First-principles data

r2SCAN (our DFT code) gives O/Be(0001) a O adsorption energy at 1/4 ML of -3.98 eV and a O adsorption energy from 1/4 to 1/2 ML of -3.72 eV.

r2SCAN (VASP, relaxed) predicts that Se_Si in the film at the a-Ti0.50Si0.50/Si interface (sample 8, site 10, neighbors: 7 Ti, 2 Si) has a segregation energy from the bulk of -1.75 eV, a shift of the electron barrier of -0.0193 eV and a volume added by the dopant of 2.13 Å³.

OrbMol (a learned potential, on PBE0 structures) gives H3Sn–Cl bond insertion by GeH(OH) a binding energy of the complex of 38.85 kJ/mol, an insertion barrier of -2.06 kJ/mol and a reaction energy of -118.20 kJ/mol.

r2SCAN (VASP, four layers) gives O/Rh(111) a O adsorption energy at 1/4 ML of -2.08 eV and a upright O vibration at 1/4 ML of 484 cm⁻¹.

DFT (r2SCAN) gives Se for Si in plane 2 (site 2, with 2 Ge and 2 Si as neighbours) at a contact of amorphous Ti0.50(Si,Ge)0.50 on Si0.5Ge0.5, wide sample 7 a volume added by the dopant of 7.86 Å³, an energy left once the dopant is taken out of 0.00071 eV and a volume change left once the dopant is taken out, in size of 0.093 Å³.

a tunnelling model on r2SCAN (VASP, relaxed) predicts that P for Ge in plane 3 (site 3, with 1 Ge and 3 Si as neighbours) at a contact of amorphous Ti0.50(Si,Ge)0.50 on Si0.5Ge0.5, sample 4 has a log10 of the contact resistivity in Ω cm² of -9.31.

r2SCAN (VASP, relaxed) gives the Si/amorphous Ti0.50Si0.50 interface (sample 10) with In in place of Si at site 3 of layer 1 (neighboring atoms: 2 Ti and 3 Si) a segregation energy from the bulk of -1.26 eV, a shift of the electron barrier of 0.120 eV and a volume added by the dopant of 10.2 Å³.

PET-MAD (a learned potential) predicts that oxygen on V(110) at +4% strain has a O adsorption energy at 1/4 ML of -6.40 eV, a O adsorption energy from 1/4 to 1/2 ML of -5.93 eV, a O adsorption energy from 1/2 to 1 ML of -5.03 eV and a upright O vibration at 1/4 ML of 512 cm⁻¹.

HSE06 + SOC predicts that substitutional In on Si site 1 of plane 4, with 4 Si nearest neighbors, in sample 1 of an amorphous Pt0.50Si0.50 contact to Si has a segregation energy from the bulk of -0.253 eV and a shift of the electron barrier of -0.0111 eV.

r2SCAN (our DFT code, relaxing) predicts that the Ru (10-11) grain boundary with substitutional S at the tight site has a segregation energy per defect of -1.33 eV, an excess volume of 0.903 Å and a specific resistance of 0.8683 fΩ m².

PET-MAD (a learned potential) predicts that the O jump along the O–Si(4+)–O linkage around site 21 (∠Si–O–Si = 144° and 139°) in Si(001)–SiO2 interface model A has an energy change in the hop of 0.128 eV and a migration barrier of 0.73 eV.

DFT (r2SCAN) predicts that a Σ5(310) grain boundary in Mo with B in hole 1 has a segregation energy per defect of -3.82 eV, a boundary energy of -2.05 J/m², an excess volume of 0.468 Å and a specific resistance of 1.449 fΩ m².

PET-MAD (a learned potential) gives O/Al(111) a O adsorption energy at 1/4 ML of -5.42 eV, a O adsorption energy from 1/4 to 1/2 ML of -5.68 eV, a O adsorption energy from 1/2 to 1 ML of -6.06 eV and a upright O vibration at 1/4 ML of 395 cm⁻¹.

r2SCAN (our DFT code, on a learned potential's structure) gives a Σ27(115) CSL boundary in copper with its spacious host-atom site left vacant a specific resistance of 0.4079 fΩ m².

PET-MAD (a learned potential) predicts that the Mo Σ5(310) grain boundary co-doped with one C atom in each of voids 1 and 2 and one S atom in place of Mo at the compressed site has a segregation energy per defect of -1.26 eV and an excess volume of 1.62 Å.

PET-MAD (a learned potential) predicts that the Ge(Si2+ site)-O-Si4+ migration step of P in Si(110)/SiO2 interface structure A (strain +4.4%, across bridge 32, Si-O-Si = 157 deg) has an energy change in the hop of 0.542 eV and a migration barrier of 0.816 eV.

LDA (SIESTA, unrelaxed, minimal basis) gives the Σ = 11 (113) boundary in iridium with phosphorus segregated to the large-volume substitutional site a specific resistance of 0.364 fΩ m².

the mean of r2SCAN and BEEF-vdW gives an O adlayer on a monolayer Pd film on the Rh(111) substrate a O adsorption energy at 1/4 ML of -0.982 eV, a O adsorption energy from 1/4 to 1/2 ML of -0.264 eV, a O adsorption energy from 1/2 to 1 ML of 1.03 eV, a change in work function at 1/4 ML of 0.86 eV, a upright O vibration at 1/4 ML of 460 cm⁻¹ and an energy of swapping the top two layers under oxygen of -0.15 eV/atom.

DFT (r2SCAN) predicts that As for Ge in plane 3 (site 1, with 4 Ge as neighbours) at a contact of amorphous Ti0.50Ge0.50 on Ge, sample 2 has a volume added by the dopant of 5.12 Å³, an energy left once the dopant is taken out of 0.00074 eV and a volume change left once the dopant is taken out, in size of 0.13 Å³.

a tunnelling model on r2SCAN (VASP, relaxed) predicts that the carbon impurity occupying germanium site 24, surrounded by 7 Ti, in an amorphous Ti0.50(Si,Ge)0.50 film contacting Si0.5Ge0.5 (wide sample 6) has a log10 of the contact resistivity in Ω cm² of -8.90.

r2SCAN (our DFT code, four layers) gives O* on the Au(111)-supported Li monolayer with +2% applied strain a O adsorption energy at 1/4 ML of -3.58 eV, a O adsorption energy from 1/4 to 1/2 ML of -2.17 eV, a O adsorption energy from 1/2 to 1 ML of -1.31 eV, a change in work function at 1/4 ML of 0.52 eV and a upright O vibration at 1/4 ML of 321 cm⁻¹.

kinetic Monte Carlo on PET-MAD (a learned potential) predicts that O adsorbed on monolayer Pt on Ru(0001) after exposure to 30 L of O2 at 200 K has an oxygen coverage of 0.47 ML.

the mean of r2SCAN and BEEF-vdW gives O/Ir(111) at -2% strain a O adsorption energy at 1/4 ML of -1.48 eV, a O adsorption energy from 1/4 to 1/2 ML of -1.17 eV, a O adsorption energy from 1/2 to 1 ML of 0.0154 eV, a change in work function at 1/4 ML of 0.30 eV, a upright O vibration at 1/4 ML of 507 cm⁻¹ and an energy of swapping the top two layers under oxygen of 0.00 eV/atom.

MP2 (PySCF) predicts that an isolated H3Si–OSiH3 molecule has a Si-O bond energy of 5.850 eV and a reaction energy with an F atom of -0.793 eV.